bare (010) face of beta-Ga2O3, surface O atom (bonded to H and 2 Ga; level with the adsorbate-free surface's top heavy atom) beside reacted HF (split into F (on Ga) and H (on O)), adsorbate coverage of 0.73 per nm² by PBEsol ΔSCF on r2SCAN+rVV10 geometries (remark: its lab check passed, but had no case like this; the surface is metastable, as it has a lower form; other products may be lower) => binding energy Eb of the oxygen 1s level with respect to the vacuum level of the surface without adsorbates (calibrated to one measured line) 538.62 eV, O 1s chemical shift referenced to the substrate's own O 1s line 2.19 eV
amorphous In-Ga-Zn-O (In:Ga:Zn = 3:2:1), In atom (bonded to 5 O; to 6 O without the defect; 2.37 Å from the defect) at an O vacancy (charge 0; the missing O was bonded to 2 In and 2 Ga; nearest metals Ga at 1.7 Å, Ga at 1.8 Å, In at 2.0 Å, In at 2.4 Å and In at 3.5 Å) by LAK on r2SCAN geometries (remark: such values missed their lab check, which had only other elements; a learned potential made the glass; includes a lasting rearrangement of the glass) => quadrupole coupling constant C_Q of ¹¹⁵In -174 MHz
F_1 on Zn(0001) by transition-state theory on RPBE with r2SCAN+rVV10's prefactor (remark: the same calculation in r2SCAN+rVV10 missed its lab check on barriers) => surface-diffusion hop rate per path, lowest-barrier direction, 25 °C 1.2e+11 s⁻¹
hydroxylated m-ZrO2(-111) surface bearing 2.3 terminal and 2.3 bridging OH plus 2.3 H2O per nm², reaction O-H* + Ti(OiPr)4 → O-Ti(OiPr)3* + iPrOH (first ligand exchange), surface supercell of 1.33 nm² by r2SCAN+rVV10 => d(Ti-O) of the new bond, product 1.78 angstrom
a-In-Zn-O (cation ratio In:Zn = 1:5), O atom (bonded to 1 In and 3 Zn; 2.99 Å from the defect) at an O vacancy holding one H (charge -1; as H on metal; the missing O was bonded to 1 In and 3 Zn; nearest metals Zn at 1.7 Å, Zn at 1.9 Å, In at 2.1 Å, Zn at 2.6 Å and Zn at 2.9 Å) by HSE06 on r2SCAN geometries (remark: such values missed their lab check; a learned potential made the glass; it may ionize in a larger cell; metals trap two of the electrons, and in HSE06 such forms are almost never as stable as charge +1) => ¹⁷O quadrupole coupling C_Q (eQV_zz/h) 2.87 MHz
gaseous Sn(N(CH3)2)(CH3)3 by ωB97X-D3(BJ) => μ 0.98 D
protolysis of Hf(N(CH3)2)4 by N2H4 in the gas phase, giving Hf(N(CH3)2)3(NH2NH) and HN(CH3)2 by ωB97M-V//ωB97X-D3(BJ) (remark: this method missed its lab check on transition metals' reaction enthalpies) => H(products) − H(reactants) at 298 K -29.1 kJ/mol, molar Gibbs energy change on reaction at 100 °C and a pressure of 1 bar -32.7 kJ/mol, molar Gibbs energy change on reaction at 200 °C and a pressure of 1 bar -34.5 kJ/mol, molar Gibbs energy change on reaction at 300 °C and a pressure of 1 bar -36.4 kJ/mol, molar Gibbs energy change on reaction at 400 °C and a pressure of 1 bar -38.5 kJ/mol
chlorine substituting for oxygen in amorphous indium gallium zinc oxide (In:Ga:Zn = 10:1:1), per-site values, averaged by DD-PBE0 (remark: a learned potential made the glass; not checked against measurements; the sites that gave a value needn't be typical; some of the neutral vacancies are shallow in r2SCAN, and may ionise in a larger cell) => Fermi level, counted upwards from the conduction band minimum, at which the ion takes two electrons and parts into a neutral O vacancy and a distant ion (charge +1) 0.29 eV
a free-standing (001) film of 6 cation layers cut from monoclinic (P21/c) Hf0.5Zr0.5O2, Hf and Zr in alternate planes, 2×1 cell, bare, doped with 1 Zn for Hf and 1 O vacancy per 53 Å² cell, dopants in the second cation layer at the face with the lower vacuum level before doping by one-shot HSE06 on r2SCAN+rVV10 orbitals and geometries (remark: not checked against measurements; the k-mesh can miss a band edge) => surface ionization energy, face with the higher undoped-film vacuum level 8.88 eV, ionisation energy at the face with the lower vacuum level before doping 8.91 eV, electron affinity at the face with the higher vacuum level before doping 3.24 eV, EA at the face with the lower vacuum level prior to doping 3.27 eV, calculated VBM–CBM gap (counting any surface states) 5.6 eV
α-cristobalite SiO2(101) with 4.9 single silanols per nm², band of the rock of CH3 bonded to Si (mixed with the antisymmetric Si-C stretch of CH3 bonded to Si; the 3rd highest in wavenumber of 3 such; 2 modes per cell) at the reacting site before the step O-SiMe3* + Si2Cl6 → O-Si(SiCl3)Cl2* + SiMe3Cl (earlier: SiMe3(NMe2) binds at O-H and loses NMe2 as HNMe2; SiCl3 = trichlorosilyl), 1.6 nm² cell by DFT-PBEsol (remark: such values missed their lab check in r2SCAN+rVV10; less sure, as it couples to atoms that were held) => harmonic freq. (intensity-weighted avg.) 641 cm⁻¹
a-In-Zn-O (cation ratio In:Zn = 1:3), In atom (bonded to 5 O; to 6 O without the defect; 2.75 Å from the defect) at two interstitial H from a split H2 (charge 0; as one H on metal and a hydroxyl; the metals nearest to either H are Zn at 1.6 Å, Zn at 1.7 Å, Zn at 2.5 Å, Zn at 2.5 Å and In at 2.7 Å) by LAK on r2SCAN geometries (remark: such values missed their lab check, which had only other elements; a learned potential made the glass; includes a lasting rearrangement of the glass) => quadrupole coupling constant C_Q of ¹¹⁵In 229 MHz
the gas-phase protolysis GaF3 + CH3C(O)OH → Ga(CH3C(O)O)F2 + HF by ωB97M-V//ωB97X-D3(BJ) (remark: this method missed its lab check on activation energies; the saddle lies below the separated products) => activation enthalpy at 298 K relative to the separated reactants on the singlet surface -72.4 kJ/mol
monoclinic HfO2 (space group P21/c), Ba on Hf's site next to Ba on Hf's site, charge -1, spin 1/2, about C1 symmetry, nucleus: Hf with 7 O at 2.07 to 2.32 Å, 3.79 Å from the atom with the most spin by DD-PBE0 on HSE06 geometries (remark: this charge is never the stable one) => spin density integrated over the atom's Voronoi cell 0.011 electrons
Ga vacancy point defect near the junction of GaN(0001) and Al0.25Ga0.75N lattice-coherent with it in the plane, 6.1 Å into Al0.25Ga0.75N from interface 2, N-face GaN (000-1) / Al0.25Ga0.75N, 4-fold N coordination by DFT-r2SCAN (remark: one site in one model; one charge is only metastable; the defect moves or rebonds away from this site; includes a wider rearrangement of the stack; not converged with the cell's size; the same calculation in HSE06 missed its lab check) => +4/+3 CTL relative to the GaN VBM -0.53 eV, +3/0 CTL relative to the GaN VBM -0.04 eV
alpha-Al2O3, C–Y complex (C_Al–Y_Al), charge +2, spin 1/2, about C1 symmetry, nucleus: C with 3 O at 1.29 to 1.30 Å, part of the defect, 2.99 Å from the atom with the most spin by r2SCAN on HSE06 geometries (remark: in a test radical the isotropic part was over 25% off the all-electron value) => carbon-13 contact hyperfine coupling -0.03 MHz, ¹³C anisotropic hyperfine parameter b (A∥ = a + 2b) 0.54 MHz
hexagonal La2O3 (space group P-3m1), Hf–N complex (Hf_La–N_O), charge -2, on the O site with 4 La at 2.37 to 2.45 Å, atom: Hf with 1 N at 2.02 Å and 4 O at 2.07 to 2.23 Å, part of the defect by DFT-r2SCAN => QTAIM atomic charge of Hf in the ground state 2.39 e
zincblende GaSb, Au in an interstitial position by DFT-HSE06 => distance between Au and its nearest neighbor Ga in the +1 charge state 2.59 angstrom, distance between Au and its nearest neighbor Ga in the 0 charge state 2.65 angstrom
am-In2O3, In atom (bonded to 6 O; 3.48 Å from the defect) at interstitial H (charge -1; as H on metal; nearest metals In at 1.8 Å, In at 2.0 Å, In at 3.1 Å, In at 3.2 Å and In at 3.2 Å) by DFT-r2SCAN (remark: not checked against measurements; a learned potential made the glass; usually not the lowest form at this charge; without the cell's charged background, about 0.2 eV higher per unit of positive charge; with the core hole its sign may differ) => initial-state chemical shift of the In 1s binding energy from its mean in the defect-free film -0.28 eV, change in the atom's initial-state In 1s binding energy on introducing the defect -0.06 eV
β-Si3N4, Al–C complex (Al_Si–C_Si), M_tot = 1 μ_B at q = 0, M_tot = 0 μ_B at q = -1, metastable state at q = 0 by DFT-r2SCAN (remark: such energies were too low in their lab check) => vertical transition energy for radiative electron capture, initial charge state 0 3.88 eV, vertical optical ionization energy, hole to the valence band, initial charge state 0 1.11 eV
zircon (ZrSiO4), La–La complex (La_Zr–La_Zr), charge +2, spin 2, about C2 symmetry, nucleus: O with 1 Si at 1.60 Å, 1 Zr at 2.15 Å and 1 La at 2.46 Å, 2.4 Å from the atom with the most spin, mean of 2 alike by DD-PBE0 on HSE06 geometries (remark: the defect's images may have set the spin's place) => ¹⁷O isotropic hyperfine coupling constant -1.69 MHz, uniaxial hyperfine constant b of the oxygen-17 nucleus (A∥ = a + 2b) -4.64 MHz, electric quadrupole interaction constant eQV_zz/h of O-17 3.64 MHz, spin density integrated over the atom's Voronoi cell 0.102 electrons
As2Se3 in non-crystalline form, one Ar atom, solute at rest in its lowest-energy site in one amorphous cell, centred 2.83 Å from the nearest atom of the solute-free host, minimum solute–host separation r(Ar–Se) = 3.26 Å by r2SCAN+rVV10 (remark: a learned potential made the glass) => harmonic vibrational frequency of the guest's highest mode with the glass atoms frozen 120 cm⁻¹, 2nd highest harmonic normal-mode frequency of the gas species with the glass network fixed 80 cm⁻¹, harmonic vibrational frequency of the guest's 3rd highest mode with the glass atoms frozen 40 cm⁻¹
O-site vacancy in 5:1 In:W amorphous oxide (cation atomic ratio), site-averaged, Fermi level at the conduction band minimum (n-type limit), ½O2 reference by DFT-HSE06 (remark: a learned potential made the glass; not checked against measurements; single trapped electrons weren't searched, and may be lower in hybrids) => E^f (q = +2) 3.34 eV
a-Ga-Zn-O (cation ratio Ga:Zn = 5:1), Ga atom (bonded to 4 O; 3.01 Å from the defect) at an O vacancy (charge 0; the missing O was bonded to 2 Ga and 1 Zn; nearest metals Ga at 1.6 Å, Ga at 1.7 Å, Zn at 2.6 Å, Ga at 3.0 Å and Ga at 3.3 Å) by DFT-r2SCAN (remark: not checked against measurements; a learned potential made the glass; with the core hole its sign may differ) => initial-state chemical shift of the Ga 1s binding energy from its mean in the defect-free film -0.08 eV, change in the atom's initial-state Ga 1s binding energy on introducing the defect -0.15 eV
bare zinc-blende ZnS(110), etch step COF2(g) → COF (on 1 S) + F (on 1 Zn) (COF2 breaking its C-F bond), 1.22 nm² cell by r2SCAN+rVV10 => fluorine-carbon distance in the transition-state geometry, for the bond that breaks 1.79 angstrom, lower limit of the imaginary vibrational frequency at the transition state 129 cm⁻¹